Calculated properties

RPBE at r2SCAN's lattice run on ZrSiO4 (space group I41/amd), vacancy of Zr next to interstitial H, charge -1, C1 symmetry finished: H–O bond length at the defect = 0.983 angstrom, H···O distance from the defect H atom to the nearest acceptor it points toward = 2.042 angstrom, O-O bond distance at the defect site = 1.499 angstrom
r2SCAN run on alpha-quartz GeO2 (space group P3121), vacancy of O next to interstitial H, charge +1, C1 symmetry finished: H–O bond length at the defect = 0.996 angstrom, H···O distance from the defect H atom to the nearest acceptor it points toward = 1.883 angstrom, net integrated spin magnetization = 0 Bohr magnetons